DFT results

GGA-PBEsol gives Mg3La (Fm-3m) (remark: without LO-TO splitting) a highest zone-center phonon frequency of 230 cm⁻¹.